{"compound": "monoclinic Cu1 Pd3 Sr4", "space_group": "Pm, #6", "method": "r²SCAN", "remark": "doubtful: it includes the strain energy of another functional's geometry", "mixing energy relative to SrCu and SrPd in the R-3m structure [meV/atom]": -40.48}